Computed values

[PBEsol] SnGa₄As₂Se (space group I4̄2m, No. 121): bulk modulus B0 = 57 GPa